DFT results

Ag5SbPON [P1] by r2SCAN+rVV10 → D_calc 7.98 g cm⁻³, energy relative to competing phases 82 meV per atom, cohesive energy of the solid 3.67 eV per atom, electronic DOS g(E_F) 0.24 per eV per atom
CeBN [Cmcm], no spin by DFT-r2SCAN → rigidity modulus 118 GPa, Young's modulus (Y) 288 GPa